Simulation summary

crystal	space group	case	functional	remark	result
TaMoSe2Te2	#187	-	LDA (VWN)	-	theoretical band gap E_g 0.00 eV
W2Ta	I4/mmm	-	SevenNet-0 (machine-learned potential)	-	ΔE_f -0.23 eV per atom
PbSiGe6	#38	-	PBE	-	maximum first-shell Si–neighbour separation r_max 2.527 angstrom
TaVO5	I4mm	-	HSE06	-	theoretical band gap E_g 1.31 eV
RuS2	P63/mmc	-	LDA	-	electronic density of states near the Fermi level (within about 0.2 eV) 0.899 states/eV per atom; relative energy (pyrite phase = 0) 548.8 meV per atom
Pb2TiVS6	Pmm2	+0.8% biaxial strain in the (001) plane	LDA	-	maximum first-shell V–neighbour separation r_max 2.055 angstrom; strain component in the direction normal to (001) -2.191 %
SrPtAs	#194	uniaxial strain ε = -1.2% along [1-100]	r2SCAN	-	electronic density of states near the Fermi level (within about 0.2 eV) 0.564 states/eV per atom; ΔE vs. the undeformed cell 1.032 meV per atom; applied uniaxial stress (σ > 0 for tension) -1.237 GPa
YIn4N5	C2/m	-	PBEsol	without LO-TO splitting	ω_max(Γ) 560 1/cm
α-cristobalite-like CO2	#92	(001) biaxial strain, ε = -2.4%	HSE06@PBE	-	theoretical band gap E_g 9.08 eV
ZrWC2	#123	-	PBE	-	electronic density of states at the Fermi level N(E_F) 0.371 states/eV per atom; ⟨v_F⟩ 7.323 10⁵ m/s
Pb5C4Ge	P3m1	at 3 GPa	WC	-	electronic density of states near the Fermi level (within about 0.2 eV) 0.225 states/eV per atom
PdTeSe	C2/m	+1.5% uniaxial strain along [010]	RPBE	-	electronic density of states near the Fermi level (within about 0.2 eV) 0.458 states/eV per atom
GaAlAs2	R3m	-2.4% biaxial strain in the (0001) plane, other dimensions held	GFN1-xTB (tight binding)	-	ΔE vs. the undeformed cell 13.22 meV per atom; average in-plane stress (tensile positive) -4.102 GPa
Sc2SeTe2	-	sheet	PBEsol	-	m_e* 0.50 mₑ
PtHgO2	#14	-	PBE	-	m_e* 1.33 mₑ
In3GaPAs3	R3m	-3% uniaxial strain along [11-20]	GFN1-xTB (tight binding)	-	volume 25.9 Å³ per atom